Within DFT-r2SCAN, Ag substituting for Ni in Ni3In in P63/mmc (8.33% Ag) (remark: doubtful) is found to have a total spin magnetic moment of the cell of 2.638 μ_B.